Calculated properties

With r2SCAN, we obtain for a Li5CuP2O8(0 1 1) slab (Pm, No. 6) a surface energy per unit area of 0.54 J m-2.
Calculations on a holmium scandate(1 0 0) slab (Pnma, No. 62) with r2SCAN yield a surface energy per unit area of 1.47 J m-2.
With r2SCAN+rVV10, we obtain for the (011) surface of Ca2Al2O5 (Ima2) (remark: may be polar) a surface energy per unit area of 1.87 J m-2.
Calculations on a L21 InCu2Er(1 1 0) slab with PBEsol yield a surface energy per unit area of 1.44 J m-2.
With r2SCAN, we obtain for a CoHoSi2(1 0 1) slab (Cmcm, No. 63) (no spin) a surface energy per unit area of 1.71 J m-2.
With r2SCAN, we obtain for a PbTh2C(10-11) slab (R-3m, No. 166) a surface energy per unit area of 1.15 J m-2.
With r2SCAN, we obtain for the (001) surface of Ag2MgSiTeSe3 (Cm) (remark: may be polar) a surface energy per unit area of 0.79 J m-2.
With PBEsol, we obtain for an orthorhombic magnesium germanium nitride(2 1 0) slab (Pna21, No. 33) a surface energy per unit area of 1.91 J m-2.